Crystal & Space group & System & Theory & Remark & Result \\
\hline
H$_2$KNaS$_2$ & No. 6 & - & HSE06 & - & theoretical largest energy gap near the Fermi level 3.953 eV; theoretical energy separation between the highest filled and lowest empty states 3.953 eV \\
HfPtS$_6$Zr & - & two-dimensional structure & PBE & - & ionization potential 6.35 eV \\
Ge2Bi3SbTe8 & Pm & sheet, 2 layers & HSE06@PBE & doubtful & ionization potential 4.91 eV \\
(010)-oriented Cd$_4$MgSTe$_4$ surface & No. 8 & 4.6-Å-thick slab & LDA & - & CBM depth below vacuum 3.53 eV \\